Calculated properties

crystal & theory & remark & result \\
\hline
amorphous Al42Y32Hf26 oxynitride with 35% N & r2SCAN+rVV10 & a learned potential made the glass & density d 5.76 g/cm3 \\
SbTeSe glass (atomic ratio Sb:Te:Se = 53:26:21) & r2SCAN+rVV10 & a learned potential made the glass & volumetric mass density 5.741 g/cm3; E 21.380 GPa; average CN 2.753; average distance between bonded atoms 2.821 angstrom; energy of formation ΔE$_f$ -0.026 eV/atom \\